{"formula": "NiPtLi₁₂ intermetallic", "sg": "P2/m", "xc": "r2SCAN", "remark": "doubtful: it includes the strain energy of another functional's geometry", "mixing energy relative to NiLi₆ and PtLi₆ in the R3̄m structure [meV atom⁻¹]": 0.421}